Calculated properties

Calculations on CoPtSe4 (C2/m) with rVV10 yield a computed E_g of 0.00 eV.

With WC, we obtain for La2ScInO6 (P21/c) (P = 9 GPa) a computed E_g of 3.93 eV.